Computed values

formula  system  functional  remark  computed thin-slab band gap including surface states after the reaction step and removal of any gaseous product [eV]  slab HOMO energy vs. vacuum after reaction, with any gas-phase product removed [eV]  slab LUMO energy vs. vacuum after reaction, with any gas-phase product removed [eV]
Si(100)-(2×1), with one F on each dimer atom  etch step (*Si)SiF3 + H2O(g) → *SiH + SiF3(OH)(g) (H2O breaking the last Si-Si back bond; once the site has reacted with 2 F2), 1.18 nm² cell  HSE06-D3(BJ)//r2SCAN+rVV10  its k-points omit Γ, so the gap may be too wide; may include the relief of strain in an etched pit  2.09  -7.15  -5.07